With DFT-HSE06, we obtain for a (110) slab of Y<sub>5</sub>ScCu<sub>4</sub> (P4/mmm, no. 123) (4.8 Å film) an electronic density of states near the Fermi level (within about 0.2 eV) of 0.694 states/eV per atom.
Calculations on a (110) slab of CdPo (F-43m, no. 216) (11.8 Å film) with N12-SX yield a calculated E<sub>g</sub> (direct) of 1.153 eV.